Simulation summary

compound	case	functional	remark	minimum Cl-Ta distance between adsorbate Cl and surface Ta [Å]
atomic Cl adsorbed on bare cubic TaN(100), distorted	coverage 0.65 per nm²	rev-vdW-DF2	the thin slab distorts; the surface is metastable, as it has a lower form	2.40
AlMe2Cl adsorbed on bare Ta(110)	coverage 0.81 per nm², intact	rev-vdW-DF2	at best metastable, as a reacted form is lower in r2SCAN+rVV10	2.48